First-principles data

compound; space group; case; functional; result; experiment
L12 titanium trialuminide; -; (001)-plane biaxial strain: +1%; LAK; calculated band gap 0.0 eV; unstrained TiAl3 (phase not stated): band gap 0 eV (metallic, no gap)
Cd₂Zn₃Se₃Te₂; R3m; (11-20)-plane biaxial strain: -1%; r²SCAN; lowest optical phonon at the zone centre (negative if imaginary) 24.25 cm⁻¹; -
K₃LuBrCl₅; P1; -; PET-MAD-S 1.6 (machine-learned potential); "shear modulus (Hill average) 6.28 GPa; Young's modulus (Hill average) 16.46 GPa; Poisson's ratio (Hill average) 0.311; longitudinal speed of sound in a polycrystal 2.861 km/s; transverse speed of sound in a polycrystal 1.498 km/s; elastic Debye temperature 156.1 K"; -
Ba2Ag; I4/mmm; -; r²SCAN; "resistivity from phonons at 300 K (in the basal plane) 42.94 μΩ cm; resistivity from phonons at 300 K (along c) 43.15 μΩ cm; electron-phonon coupling constant λ 0.388; electrons' mean free path at 300 K 5.406 nm"; -
Zn₃NCl₂I; Pm; -; r2SCAN+rVV10; "lattice constant a 6.176 Å; lattice constant b 3.634 Å; lattice constant c 6.637 Å; density 4.550 g/cm³; mean distance to the nearest neighbour 2.148 Å; β of the conventional cell 91.71 °"; -
Na3TeF; Pm-3m; -; QSGW; calculated band gap 4.9 eV; -
chromium tetraboride; Immm; (001)-plane biaxial strain: -0.8%; r2SCAN+rVV10; "density of states within about 0.2 eV of the Fermi level 0.087 states/eV per atom; energy relative to the unstrained cell 2.015 meV/atom; mean in-plane stress, positive in tension -5.598 GPa"; -
Ag₂CdGeS₂Te₂; Fmm2; -; LDA; bulk modulus 58 GPa; -